orthorhombic Mg8Pt2Bi3 in No. 65, (110) face, 15.3 Å slab by GGA-PBEsol → electron work function 3.47 eV
tetragonal BaZnAlSi2 in No. 119, (100) face, 4.4 Å slab by PBEsol+D3(BJ) → electron work function 3.36 eV
LaRhNiSnAs in P4/nmm, (100) surface, 12.8 Å film by optPBE-vdW → electron work function 4.05 eV
orthorhombic GeSi3C3Sn in No. 38, (010) face, 6.9 Å slab by r2SCAN+SOC → electron work function 4.82 eV
hexagonal TiNb2N3 in No. 187, (11-20) face, 4.4 Å slab by GGA-PBEsol → electron work function 3.83 eV
tetragonal Ag2Sn in No. 139, (100) face, 3.6 Å slab by HISS+SOC → electron work function 4.27 eV
Pt2AuTe3 in P-3m1, (0001) surface, 10.2 Å film by r²SCAN → electron work function 5.00 eV
tetragonal Ti3Sn in No. 139, (100) face, 6.0 Å slab by GGA-PBEsol → electron work function 4.11 eV
tetragonal MnCoTe2 in No. 115, nanosheet, 2-layer by HSE (remark: doubtful) → electron work function 5.14 eV
tetragonal VW2Cr3 in No. 123, (110) face, 6.3 Å slab by r²SCAN → electron work function 4.92 eV
orthorhombic NiAu6Cu5 in No. 71, (001) face, 11.9 Å slab by HSE → electron work function 4.79 eV
tetragonal ScPd5Zn4 in No. 123, (110) face, 4.5 Å slab by HSE → electron work function 4.11 eV